Computed values

r²SCAN gives an O atom (bonded to 1 In, 1 Ga and 2 Zn; to 2 In, 1 Ga and 1 Zn without the defect; 2.69 Å from the defect) at interstitial H (charge -1; as a hydroxyl; nearest metals Zn at 2.4 Å, Ga at 2.7 Å, In at 2.8 Å, In at 2.9 Å and Zn at 3.3 Å) in InGaZnO4 in the amorphous phase (remark: not checked against measurements; a learned potential made the glass; metals trap two of the electrons, and in HSE06 such forms are almost never as stable as charge +1; includes a lasting rearrangement of the glass; without the cell's charged background, about 0.2 eV higher per unit of positive charge; with the core hole its sign may differ) an initial-state O 1s binding-energy shift (relative to its element's mean in the defect-free film) of -0.03 eV and an initial-state O 1s binding-energy shift (relative to the same atom without the defect) of -0.07 eV.